DFT results

transition-state theory on r2SCAN+rVV10 with PBEsol's prefactor gives a single hydrogen atom on the (211) face of tungsten (remark: this method missed its lab check on barriers; the slab's magnetism may be an artefact) a rate per path of hopping in the easiest direction (25 °C) of 16 s⁻¹, a rate per path of hopping in the easiest direction (100 °C) of 4000 s⁻¹, a rate per path of hopping in the easiest direction (250 °C) of 2.3e+06 s⁻¹ and a rate per path of hopping in the easiest direction (400 °C) of 8e+07 s⁻¹.